NbZr3O8 (Pmm2, orthorhombic)
functional: r2SCAN+D3(BJ)
theoretical energy band gap: 0.00 eV

TeMoO6 (Pmm2, orthorhombic), under 3 GPa
functional: GGA-PBE
theoretical energy band gap: 0.00 eV